DFT results

r2SCAN with HSE06 band edges gives Ni on Si's site in 4H-SiC (space group P63mc) (on the 2b site with 4 C neighbours at a mean 1.89 Å) (remark: this method missed its lab check on levels) a ZPL of the conduction-band-to-defect transition (initial charge state 0) of 1.87 eV, a reorganisation energy λ for electron capture by a centre of charge 0 of 0.27 eV, a mean phonon energy of the q → q − 1 electron-capture transition with q = 0 of 85 meV, a lower-bound Huang-Rhys factor for capture of an electron by the defect with charge 0 of 3.1, a classical energy barrier to non-radiative electron capture by the defect in charge state 0 of 2.42 eV and a luminescence band width at room temperature for capture of an electron by the defect with charge 0 of 0.37 eV. DD-RSH-CAM gives interstitial C in monoclinic HfO2 (space group P21/c) (remark: a lower state may be missing; a charge may not be stable; this method missed its lab check on levels) a ZPL energy for hole capture by the +1 charge state of 4.36 eV, a Franck–Condon shift for hole capture at charge +1 of 1.89 eV, a ⟨ħω⟩ (h⁺ capture, initial q = +1) of 88 meV, a lower bound to the Huang-Rhys S factor for hole capture at a centre in charge state +1 of 21.4, a classical nonradiative hole-trapping barrier (defect charge +1 before capture) of 0.81 eV and a vertical emission energy for radiative hole capture by the +1 state of 2.48 eV. r2SCAN with HSE06 band edges + a polaron self-interaction correction gives K on Zr's site in ZrO2 (space group Pca21) (remark: a charge may not be stable) a ZPL of the conduction-band-to-defect transition (initial charge state -2) of 3.90 eV, a reorganisation energy λ for electron capture by a centre of charge -2 of 1.36 eV, a mean phonon energy of the q → q − 1 electron-capture transition with q = -2 of 63 meV, a lower-bound Huang-Rhys factor for capture of an electron by the defect with charge -2 of 21.6, a classical energy barrier to non-radiative electron capture by the defect in charge state -2 of 1.20 eV and a luminescence band width at room temperature for capture of an electron by the defect with charge -2 of 0.75 eV. DD-RSH-CAM gives Au replacing B (AuB) in h-BN (space group P6$_3$/mmc) a ZPL energy for hole capture by the -1 charge state of 3.67 eV, a Franck–Condon shift for hole capture at charge -1 of 0.41 eV, a ⟨ħω⟩ (h⁺ capture, initial q = -1) of 133 meV, a classical nonradiative hole-trapping barrier (defect charge -1 before capture) of 6.41 eV, a vertical emission energy for radiative hole capture by the -1 state of 3.26 eV and an emission bandwidth at room temperature for hole capture by a center of charge -1 of 0.56 eV. DD-RSH-CAM gives Zn on Al's site in wurtzite AlN (space group P63mc) (remark: a lower state may be missing; this method missed its lab check on levels) a ZPL of the conduction-band-to-defect transition (initial charge state 0) of 4.89 eV, a reorganisation energy λ for electron capture by a centre of charge 0 of 0.87 eV, a mean phonon energy of the q → q − 1 electron-capture transition with q = 0 of 70 meV, a lower-bound Huang-Rhys factor for capture of an electron by the defect with charge 0 of 12.5, a classical energy barrier to non-radiative electron capture by the defect in charge state 0 of 4.62 eV and a PL peak position for radiative electron capture by the 0 charge state of 4.02 eV. DD-RSH-CAM gives Y replacing Ge (YGe) in alpha-quartz GeO$_2$ (space group P3$_1$21) (remark: this method missed its lab check on levels) a ZPL of the conduction-band-to-defect transition (initial charge state 0) of 4.86 eV, a reorganisation energy λ for electron capture by a centre of charge 0 of 1.96 eV, a mean phonon energy of the q → q − 1 electron-capture transition with q = 0 of 53 meV, a lower-bound Huang-Rhys factor for capture of an electron by the defect with charge 0 of 36.9, a classical energy barrier to non-radiative electron capture by the defect in charge state 0 of 1.08 eV and a PL peak position for radiative electron capture by the 0 charge state of 2.90 eV. r2SCAN+rVV10 with HSE06 band edges predicts that H on S's site in 3R-MoS2 (space group R3m) (on the 3a site with 3 Mo neighbours at a mean 2.40 Å) (remark: this method missed its lab check on levels) has a ZPL energy for hole capture by the -1 charge state of 0.81 eV, a Franck–Condon shift for hole capture at charge -1 of 0.07 eV and an emission bandwidth at room temperature for hole capture by a center of charge -1 of 0.14 eV. hybrid DFT (HSE06) predicts that B replacing P (BP) in zinc-blende InP has a ZPL of the conduction-band-to-defect transition (initial charge state -1) of 0.84 eV, a reorganisation energy λ for electron capture by a centre of charge -1 of 0.21 eV, a mean phonon energy of the q → q − 1 electron-capture transition with q = -1 of 35 meV, a lower-bound Huang-Rhys factor for capture of an electron by the defect with charge -1 of 6.0, a classical energy barrier to non-radiative electron capture by the defect in charge state -1 of 0.48 eV and a PL peak position for radiative electron capture by the -1 charge state of 0.63 eV. DD-RSH-CAM gives Bi replacing Zr (BiZr) in zircon-type ZrSiO$_4$ (remark: a charge may not be stable; this method missed its lab check on levels) a ZPL of the conduction-band-to-defect transition (initial charge state 0) of 5.21 eV, a reorganisation energy λ for electron capture by a centre of charge 0 of 1.09 eV, a mean phonon energy of the q → q − 1 electron-capture transition with q = 0 of 92 meV, a lower-bound Huang-Rhys factor for capture of an electron by the defect with charge 0 of 11.9, a classical energy barrier to non-radiative electron capture by the defect in charge state 0 of 3.87 eV and a PL peak position for radiative electron capture by the 0 charge state of 4.11 eV. hybrid DFT (HSE06) gives Pt replacing Ti (PtTi) in anatase TiO$_2$ (space group I4$_1$/amd) (remark: a charge may not be stable) a ZPL of the conduction-band-to-defect transition (initial charge state +1) of 2.55 eV, a reorganisation energy λ for electron capture by a centre of charge +1 of 0.66 eV, a mean phonon energy of the q → q − 1 electron-capture transition with q = +1 of 86 meV, a lower-bound Huang-Rhys factor for capture of an electron by the defect with charge +1 of 7.7, a classical energy barrier to non-radiative electron capture by the defect in charge state +1 of 1.36 eV and a PL peak position for radiative electron capture by the +1 charge state of 1.89 eV. hybrid DFT (HSE06) gives interstitial Mo in ScAl7N8 (space group Cm) (an ordered alloy) (remark: a lower state may be missing; this method missed its lab check on levels) a ZPL energy for hole capture by the +1 charge state of 2.74 eV, a Franck–Condon shift for hole capture at charge +1 of 0.64 eV, a ⟨ħω⟩ (h⁺ capture, initial q = +1) of 81 meV, a lower bound to the Huang-Rhys S factor for hole capture at a centre in charge state +1 of 7.9, a classical nonradiative hole-trapping barrier (defect charge +1 before capture) of 1.74 eV and a vertical emission energy for radiative hole capture by the +1 state of 2.10 eV. DD-RSH-CAM predicts that Re replacing Si (ReSi) in alpha-Si$_3$N$_4$ (Wyckoff position 6c, coordinated by 4 N at an average distance of 1.74 Å) has a ZPL of the conduction-band-to-defect transition (initial charge state +1) of 4.25 eV, a reorganisation energy λ for electron capture by a centre of charge +1 of 0.66 eV, a mean phonon energy of the q → q − 1 electron-capture transition with q = +1 of 107 meV, a lower-bound Huang-Rhys factor for capture of an electron by the defect with charge +1 of 6.1, a classical energy barrier to non-radiative electron capture by the defect in charge state +1 of 4.88 eV and a PL peak position for radiative electron capture by the +1 charge state of 3.59 eV. DD-RSH-CAM gives interstitial Fe in diamond-cubic Ge (space group Fd-3m) (remark: an unsure finite-size correction; a lower state may be missing; a charge may not be stable; this method missed its lab check on levels) a ZPL of the conduction-band-to-defect transition (initial charge state +2) of 0.45 eV, a reorganisation energy λ for electron capture by a centre of charge +2 of 0.06 eV, a mean phonon energy of the q → q − 1 electron-capture transition with q = +2 of 22 meV, a lower-bound Huang-Rhys factor for capture of an electron by the defect with charge +2 of 2.6, a classical energy barrier to non-radiative electron capture by the defect in charge state +2 of 0.64 eV and a PL peak position for radiative electron capture by the +2 charge state of 0.39 eV. hybrid DFT (HSE06) gives interstitial Ni in ferroelectric LiNbO3 (space group R3c) (remark: a lower state may be missing; a charge may not be stable; this method missed its lab check on levels) a ZPL of the conduction-band-to-defect transition (initial charge state +3) of 3.64 eV, a reorganisation energy λ for electron capture by a centre of charge +3 of 1.35 eV, a mean phonon energy of the q → q − 1 electron-capture transition with q = +3 of 71 meV, a lower-bound Huang-Rhys factor for capture of an electron by the defect with charge +3 of 19.0, a classical energy barrier to non-radiative electron capture by the defect in charge state +3 of 0.96 eV and a PL peak position for radiative electron capture by the +3 charge state of 2.28 eV. hybrid DFT (HSE06) predicts that Re replacing Si (ReSi) in tetragonal ordered Ge$_{0.25}$Si$_{0.75}$ (space group P$\bar{4}$m2) (ordered alloy, 4-fold Si-coordinated 1c site, mean host bond length 2.36 Å) (remark: this method missed its lab check on levels) has a ZPL of the conduction-band-to-defect transition (initial charge state 0) of 0.60 eV, a reorganisation energy λ for electron capture by a centre of charge 0 of 0.06 eV, a PL peak position for radiative electron capture by the 0 charge state of 0.54 eV and a luminescence band width at room temperature for capture of an electron by the defect with charge 0 of 0.13 eV. hybrid DFT (HSE06) predicts that F replacing O (FO) in tetragonal PbTiO$_3$ (1b site, CN = 1 (Ti), d$_{avg}$ = 1.76 Å) (remark: this method missed its lab check on levels) has a ZPL energy for hole capture by the 0 charge state of 2.34 eV, a Franck–Condon shift for hole capture at charge 0 of 1.03 eV, a ⟨ħω⟩ (h⁺ capture, initial q = 0) of 81 meV, a lower bound to the Huang-Rhys S factor for hole capture at a centre in charge state 0 of 12.7, a classical nonradiative hole-trapping barrier (defect charge 0 before capture) of 0.42 eV and a vertical emission energy for radiative hole capture by the 0 state of 1.31 eV. hybrid DFT (HSE06) gives Be replacing Si (BeSi) in sinoite (Si$_2$ON$_2$) a ZPL of the conduction-band-to-defect transition (initial charge state -1) of 4.59 eV, a reorganisation energy λ for electron capture by a centre of charge -1 of 1.09 eV, a mean phonon energy of the q → q − 1 electron-capture transition with q = -1 of 101 meV, a lower-bound Huang-Rhys factor for capture of an electron by the defect with charge -1 of 10.8, a classical energy barrier to non-radiative electron capture by the defect in charge state -1 of 2.81 eV and a PL peak position for radiative electron capture by the -1 charge state of 3.50 eV. DD-RSH-CAM gives Mo replacing Y (MoY) in rhombohedral YOF a ZPL of the conduction-band-to-defect transition (initial charge state +2) of 4.90 eV, a reorganisation energy λ for electron capture by a centre of charge +2 of 1.43 eV, a mean phonon energy of the q → q − 1 electron-capture transition with q = +2 of 82 meV, a lower-bound Huang-Rhys factor for capture of an electron by the defect with charge +2 of 17.4, a classical energy barrier to non-radiative electron capture by the defect in charge state +2 of 2.10 eV and a PL peak position for radiative electron capture by the +2 charge state of 3.47 eV. DD-RSH-CAM gives Ta on In's site in In3AlAs4 (space group P-43m) (an ordered alloy) a ZPL energy for hole capture by the 0 charge state of 0.85 eV, a Franck–Condon shift for hole capture at charge 0 of 0.10 eV, a vertical emission energy for radiative hole capture by the 0 state of 0.74 eV and an emission bandwidth at room temperature for hole capture by a center of charge 0 of 0.17 eV. DD-RSH-CAM predicts that Ni on Al's site in GaAl7N8 (space group Cm) (an ordered alloy, on the 2a site with 4 N neighbours at a mean 1.90 Å) (remark: this method missed its lab check on levels) has a ZPL of the conduction-band-to-defect transition (initial charge state 0) of 3.79 eV, a reorganisation energy λ for electron capture by a centre of charge 0 of 0.83 eV, a mean phonon energy of the q → q − 1 electron-capture transition with q = 0 of 89 meV, a lower-bound Huang-Rhys factor for capture of an electron by the defect with charge 0 of 9.4, a classical energy barrier to non-radiative electron capture by the defect in charge state 0 of 2.62 eV and a PL peak position for radiative electron capture by the 0 charge state of 2.95 eV. DD-RSH-CAM predicts that Ag replacing Ga (AgGa) in rhombohedral ZnInGaO$_4$ (space group R3m) has a ZPL energy for hole capture by the -1 charge state of 2.42 eV, a Franck–Condon shift for hole capture at charge -1 of 0.97 eV, a ⟨ħω⟩ (h⁺ capture, initial q = -1) of 63 meV, a lower bound to the Huang-Rhys S factor for hole capture at a centre in charge state -1 of 15.4, a classical nonradiative hole-trapping barrier (defect charge -1 before capture) of 0.54 eV and a vertical emission energy for radiative hole capture by the -1 state of 1.45 eV. DD-RSH-CAM predicts that Co replacing In (CoIn) in monoclinic ordered In$_{0.125}$Al$_{0.875}$N (space group Cm) (alloy with ordered site occupancies) (remark: this method missed its lab check on levels) has a ZPL of the conduction-band-to-defect transition (initial charge state 0) of 2.76 eV, a reorganisation energy λ for electron capture by a centre of charge 0 of 0.73 eV, a mean phonon energy of the q → q − 1 electron-capture transition with q = 0 of 90 meV, a lower-bound Huang-Rhys factor for capture of an electron by the defect with charge 0 of 8.1, a classical energy barrier to non-radiative electron capture by the defect in charge state 0 of 1.40 eV and a PL peak position for radiative electron capture by the 0 charge state of 2.03 eV. r2SCAN with HSE06 band edges gives Ti on Mg's site in MgO (space group Fm-3m) (remark: this method missed its lab check on levels) a ZPL energy for hole capture by the +1 charge state of 3.40 eV, a Franck–Condon shift for hole capture at charge +1 of 1.13 eV, a ⟨ħω⟩ (h⁺ capture, initial q = +1) of 76 meV, a lower bound to the Huang-Rhys S factor for hole capture at a centre in charge state +1 of 14.9, a classical nonradiative hole-trapping barrier (defect charge +1 before capture) of 1.13 eV and an emission bandwidth at room temperature for hole capture by a center of charge +1 of 0.73 eV. DD-RSH-CAM predicts that Si on N's site in YAl3N4 (space group Cm) (an ordered alloy, on the 2a site with 4 Al neighbours at a mean 2.02 Å) (remark: a lower state may be missing; this method missed its lab check on levels) has a ZPL energy for hole capture by the -1 charge state of 2.48 eV, a Franck–Condon shift for hole capture at charge -1 of 0.61 eV, a ⟨ħω⟩ (h⁺ capture, initial q = -1) of 68 meV, a lower bound to the Huang-Rhys S factor for hole capture at a centre in charge state -1 of 8.9, a classical nonradiative hole-trapping barrier (defect charge -1 before capture) of 1.43 eV and a vertical emission energy for radiative hole capture by the -1 state of 1.87 eV.